Simulation summary

With r2SCAN with a full core hole, we obtain for an O atom (of a hydroxyl; neighbours In at 2.09 Å (which has 5 O), In at 2.19 Å (6 O); H at 0.985 Å; 0.98 Å from the defect) at interstitial H (charge +1; as a hydroxyl; nearest metals In at 2.5 Å, In at 2.7 Å, In at 2.7 Å, In at 2.9 Å and Ga at 2.9 Å) in amorphous In-Ga-Zn-O (In:Ga:Zn = 3:2:1) (1 eV broadening, energy scale calibrated to ZnO's measured peak) (remark: such values missed their lab check; a learned potential made the glass) a X-ray absorption onset E<sub>onset</sub> at the O K edge (0.25 Mb criterion) of 533.41 eV, a centre of gravity of the oxygen K-edge X-ray absorption spectrum over 528–548 eV of 539.23 eV, an O K-edge XAS peak position (1st of 2 peaks) of 539.0 eV and an energy position of oxygen K-edge XANES peak 2 of 2 of 545.6 eV.
With r2SCAN with half a core hole, we obtain for an O atom (neighbours Ga at 1.82 Å (which has 4 O), In at 2.13 Å (6 O), In at 2.31 Å (5 O); 2.36 Å from the defect) at an O vacancy (charge 0; the missing O was bonded to 2 Ga and 1 Zn; nearest metals Ga at 1.4 Å, Ga at 1.5 Å, Zn at 2.1 Å, Ga at 2.8 Å and Ga at 3.7 Å) in amorphous In-Ga-Zn-O (In:Ga:Zn = 2:1:1) (1 eV broadening, energy scale calibrated to ZnO's measured peak) (remark: such values missed their lab check; a learned potential made the glass) a X-ray absorption onset E<sub>onset</sub> at the O K edge (0.25 Mb criterion) of 531.96 eV, a centre of gravity of the oxygen K-edge X-ray absorption spectrum over 528–548 eV of 538.56 eV and an O K-edge absorption peak energy (single peak) of 534.4 eV.
With r2SCAN with a full core hole, we obtain for an O atom (neighbours Zn at 1.98 Å (which has 4 O), In at 2.07 Å (6 O), In at 2.25 Å (6 O)) in In-Zn-O in the amorphous phase (In:Zn at. ratio 2:1) (defect-free, quenched sample 7, 1 eV broadening, energy scale calibrated to ZnO's measured peak) (remark: such values missed their lab check; a learned potential made the glass) a X-ray absorption onset E<sub>onset</sub> at the O K edge (0.25 Mb criterion) of 531.14 eV, a centre of gravity of the oxygen K-edge X-ray absorption spectrum over 528–548 eV of 537.98 eV, an O K-edge XAS peak position (1st of 3 peaks) of 532.9 eV, an energy position of oxygen K-edge XANES peak 2 of 3 of 535.5 eV and an oxygen K-edge NEXAFS peak position (3rd peak out of 3) of 537.0 eV.
Calculations on the mean spectrum of 8 random O atoms in amorphous InGaZnO4 of low density (5.53 g/cm³) (defect-free, quenched sample 8, 1 eV broadening, energy scale calibrated to ZnO's measured peak) with r2SCAN with a full core hole (remark: such values missed their lab check; a learned potential made the glass) yield a X-ray absorption onset E<sub>onset</sub> at the O K edge (0.25 Mb criterion) of 532.20 eV, a centre of gravity of the oxygen K-edge X-ray absorption spectrum over 528–548 eV of 538.60 eV and an O K-edge absorption peak energy (single peak) of 535.0 eV.
Calculations on an O atom (neighbours In at 2.10 Å (which has 6 O), In at 2.15 Å (5 O), In at 2.15 Å (6 O), In at 2.34 Å (6 O)) in amorphous In-Zn oxide (In:Zn = 5:1) (defect-free, quenched sample 4, 1 eV broadening, energy scale calibrated to ZnO's measured peak) with r2SCAN with a full core hole (remark: such values missed their lab check; a learned potential made the glass) yield a X-ray absorption onset E<sub>onset</sub> at the O K edge (0.25 Mb criterion) of 531.85 eV, a centre of gravity of the oxygen K-edge X-ray absorption spectrum over 528–548 eV of 538.17 eV, an O K-edge XAS peak position (1st of 3 peaks) of 534.2 eV, an energy position of oxygen K-edge XANES peak 2 of 3 of 538.5 eV and an oxygen K-edge NEXAFS peak position (3rd peak out of 3) of 540.3 eV.
Calculations on an O atom (neighbours Ga at 1.91 Å (which has 5 O), Zn at 2.08 Å (4 O), In at 2.16 Å (6 O), In at 2.17 Å (6 O)) in amorphous In-Ga-Zn-O (In:Ga:Zn = 2:2:1) (defect-free, quenched sample 7, 1 eV broadening, energy scale calibrated to ZnO's measured peak) with LAK with a full core hole on r2SCAN geometries (remark: such values missed their lab check; a learned potential made the glass) yield a X-ray absorption onset E<sub>onset</sub> at the O K edge (0.25 Mb criterion) of 532.43 eV, a centre of gravity of the oxygen K-edge X-ray absorption spectrum over 528–548 eV of 538.46 eV, an O K-edge XAS peak position (1st of 3 peaks) of 534.8 eV, an energy position of oxygen K-edge XANES peak 2 of 3 of 537.7 eV and an oxygen K-edge NEXAFS peak position (3rd peak out of 3) of 539.4 eV.
Calculations on an O atom (neighbours Zn at 1.91 Å (which has 4 O), Zn at 1.91 Å (4 O), In at 2.02 Å (5 O)) in amorphous In-Ga-Zn-O (In:Ga:Zn = 2:1:3) (defect-free, quenched sample 5, 1 eV broadening, energy scale calibrated to ZnO's measured peak) with r2SCAN with a full core hole (remark: such values missed their lab check; a learned potential made the glass) yield a X-ray absorption onset E<sub>onset</sub> at the O K edge (0.25 Mb criterion) of 531.62 eV, a centre of gravity of the oxygen K-edge X-ray absorption spectrum over 528–548 eV of 538.41 eV, an O K-edge XAS peak position (1st of 3 peaks) of 534.1 eV, an energy position of oxygen K-edge XANES peak 2 of 3 of 536.2 eV and an oxygen K-edge NEXAFS peak position (3rd peak out of 3) of 542.4 eV.
Calculations on an O atom (neighbours Ga at 1.85 Å (which has 4 O), Ga at 1.90 Å (4 O), Zn at 1.94 Å (4 O); 2.88 Å from the defect) at an O vacancy (charge +2; the missing O was bonded to 1 Ga and 3 Zn; nearest metals Zn at 2.1 Å, Ga at 2.3 Å, Zn at 2.5 Å, Zn at 2.7 Å and Zn at 2.9 Å) in amorphous Ga-Zn oxide (Ga:Zn = 1:2) (1 eV broadening, energy scale calibrated to ZnO's measured peak) with LAK with a full core hole on r2SCAN geometries (remark: such values missed their lab check; a learned potential made the glass; includes a lasting rearrangement of the glass) yield a X-ray absorption onset E<sub>onset</sub> at the O K edge (0.25 Mb criterion) of 532.58 eV, a centre of gravity of the oxygen K-edge X-ray absorption spectrum over 528–548 eV of 538.73 eV, an O K-edge XAS peak position (1st of 2 peaks) of 534.3 eV and an energy position of oxygen K-edge XANES peak 2 of 2 of 537.5 eV.